Calculated properties

At the PET-OMAD-S (machine-learned potential) level, half-Heusler titanium cobalt antimonide [F-43m, No. 216] ((001)-plane biaxial strain: +2.4%, cell clamped out of plane) shows a strain-induced change in total energy of 19.62 meV/atom and a ⟨σ∥⟩ (tension positive) of 7.383 GPa.

According to GGA-PBEsol, beta-Si3N4 [P63/m] (-1% uniaxial strain along [0001]) has a strain-induced change in total energy of 1.628 meV/atom and an axial stress under uniaxial loading (tensile positive) of -5.015 GPa.

According to PET-OMAD-S (machine-learned potential), Bi4Rh4Se3S [R3, No. 146] ([11-20] axis strained by +1.6%, remaining dimensions unchanged) has a strain-induced change in total energy of 2.920 meV/atom and an axial stress under uniaxial loading (tensile positive) of 2.838 GPa.

According to r2SCAN+D3(BJ)-ATM, Bi3S3O2 [I4/mmm, No. 139] (+3% axial strain in the [100] direction) has a strain-induced change in total energy of 5.680 meV/atom and an axial stress under uniaxial loading (tensile positive) of 2.957 GPa.

According to HSE, Ga2In5Sb3As4 [R3m, No. 160] (-1.2% axial strain in the [0001] direction) has a strain-induced change in total energy of 1.183 meV/atom and an axial stress under uniaxial loading (tensile positive) of -1.057 GPa.

According to r²SCAN, orthorhombic AgCNS [Pnnm] (-2% biaxial strain in the (001) plane) has a strain-induced change in total energy of 1.622 meV/atom and a ⟨σ∥⟩ (tension positive) of -0.633 GPa.

According to GGA-PBEsol, TiGeO4 [I-4m2, No. 119] ((001)-plane biaxial strain: -3%, cell clamped out of plane) has a strain-induced change in total energy of 32.12 meV/atom and a ⟨σ∥⟩ (tension positive) of -16.64 GPa.

According to GGA-PBEsol, Sc2O2Se [P-3m1] (-1% uniaxial strain along [0001]) has a strain-induced change in total energy of 0.897 meV/atom and an axial stress under uniaxial loading (tensile positive) of -1.921 GPa.

At the LDA level, Al4InP4Sb [R3m, No. 160] ([11-20] axis strained by +3%, remaining dimensions unchanged) shows a strain-induced change in total energy of 8.362 meV/atom and an axial stress under uniaxial loading (tensile positive) of 3.868 GPa.

According to SOGGA11, SrBeSbH [P3m1] (+3% uniaxial strain along [0001]) has a strain-induced change in total energy of 3.464 meV/atom and an axial stress under uniaxial loading (tensile positive) of 1.884 GPa.

According to GGA-PBEsol, InAl2N3 [Imm2] (+1.2% biaxial strain in the (001) plane) has a strain-induced change in total energy of 2.266 meV/atom and a ⟨σ∥⟩ (tension positive) of 2.579 GPa.

According to PET-OMAD-S (machine-learned potential), CuAuSn intermetallic [I4/mmm, No. 139] (under biaxial strain of +1% in the (001) plane) has a strain-induced change in total energy of 1.386 meV/atom and a ⟨σ∥⟩ (tension positive) of 1.195 GPa.

According to MACE-MPA-0+D3(BJ) (machine-learned potential), AlNbO4 [Cmmm] (-1% biaxial strain in the (100) plane) has a strain-induced change in total energy of 3.634 meV/atom and a ⟨σ∥⟩ (tension positive) of -5.691 GPa.

According to rigid-ion Morse (force field), ilmenite-type nickel titanium trioxide (+4.5% axial strain in the [1-100] direction) (remark: not the ground state) has a strain-induced change in total energy of 15.37 meV/atom and an axial stress under uniaxial loading (tensile positive) of 10.00 GPa.

At the SevenNet-l3i5 (machine-learned potential) level, MgAs2O6 [P-31m] (-1.6% uniaxial strain along [11-20]) shows a strain-induced change in total energy of 2.148 meV/atom and an axial stress under uniaxial loading (tensile positive) of -4.121 GPa.

At the r²SCAN level, Ag3AuSe2 (silver gold selenide) [R32, No. 155] ([11-20] axis strained by +2%, remaining dimensions unchanged) shows a strain-induced change in total energy of 1.771 meV/atom and an axial stress under uniaxial loading (tensile positive) of 1.269 GPa.

At the r²SCAN level, InGa2AlO6 (indium gallium aluminum oxide) [R-3, No. 148] (under biaxial strain of -0.75% in the (0001) plane) shows a strain-induced change in total energy of 1.938 meV/atom and a ⟨σ∥⟩ (tension positive) of -3.977 GPa.

At the GFN1-xTB (tight binding) level, 4H-carborundum [P63mc, No. 186] (under biaxial strain of +1% in the (10-10) plane) shows a strain-induced change in total energy of 3.157 meV/atom and a ⟨σ∥⟩ (tension positive) of 4.427 GPa.

According to r²SCAN, La2Cs2SSe3 [P3m1, No. 156] (under biaxial strain of -0.75% in the (0001) plane) has a strain-induced change in total energy of 0.899 meV/atom and a ⟨σ∥⟩ (tension positive) of -0.546 GPa.

At the GGA-PBEsol level, Rb2PbCd2Se4 (rubidium lead cadmium selenide) [C2/m, No. 12] (+3% axial strain in the [010] direction) shows a strain-induced change in total energy of 3.470 meV/atom and an axial stress under uniaxial loading (tensile positive) of 1.214 GPa.

According to PET-OMat-S (machine-learned potential), elemental tantalum [Im-3m, No. 229] ([111] axis strained by +2.4%, remaining dimensions unchanged) has a strain-induced change in total energy of 7.530 meV/atom and an axial stress under uniaxial loading (tensile positive) of 5.447 GPa.

At the SCAN+rVV10 level, InVO4 [Cmcm] (+0.75% shear strain between [010] and [001]) shows a strain-induced change in total energy of 0.115 meV/atom and a shear stress of 0.335 GPa.

According to LDA, GeSi7 [I-42m, No. 121] (under biaxial strain of +2% in the (001) plane) has a strain-induced change in total energy of 8.107 meV/atom and a ⟨σ∥⟩ (tension positive) of 3.177 GPa.

At the MACE-MPA-0 (machine-learned potential) level, NiPt5Fe2 [I4/mmm] (-3.6% biaxial strain in the (001) plane) shows a strain-induced change in total energy of 45.57 meV/atom and a ⟨σ∥⟩ (tension positive) of -15.21 GPa.